DFT results

Hf<sub>2</sub>Cu<sub>3</sub>Ga (space group Fmmm), neutral Hf monovacancy (next to 10 Cu, 2 Ga and 2 Hf), supercell size: 36 atoms / N12 / DOS near E<sub>F</sub> (about ±0.4 eV): 0.672 states/eV per atom